[DFT (r2SCAN)] the Σ9 (11 11 -1)/(-1-11)[1-10] asymmetric tilt grain boundary in fcc Cu (remark: not checked against measurements): work of separation = 2.56 J m-2
[RPBE] the Σ77 (645)[11-2] symmetric tilt grain boundary in fcc Rh (remark: not checked against measurements): work of separation = 2.86 J m-2